CoAlGe (P4/nmm, tetragonal), -1% biaxial strain in the (110) plane
functional: r²SCAN
remark: without LO-TO splitting
highest zone-center phonon: 385 cm⁻¹

NbPt<sub>3</sub> (Pm-3m, cubic)
functional: GGA-PBEsol
remark: without LO-TO splitting
highest zone-center phonon: 168 cm⁻¹

B<sub>5</sub>P<sub>2</sub>AsBi<sub>2</sub> (C2, monoclinic), at 5 GPa
functional: GGA-PBEsol
remark: without LO-TO splitting
highest zone-center phonon: 776 cm⁻¹

wolframite-type ScTaO<sub>4</sub>, -2% uniaxial strain along [100]
functional: GGA-PBEsol
remark: without LO-TO splitting
highest zone-center phonon: 823 cm⁻¹